crystal & space group & method & ΔE_f [eV per atom] \\
\hline
InGaSb2 & P3m1, #156 & LDA & -0.1 \\